First-principles data

Crystal & Space group & System & Functional & Remark & Hole effective mass (harmonic mean over directions) [m_0] \\
\hline
cubic perovskite CsCdF3 & Pm-3m & -1.6% biaxial strain in the (001) plane & PW91 & doubtful & 0.948 \\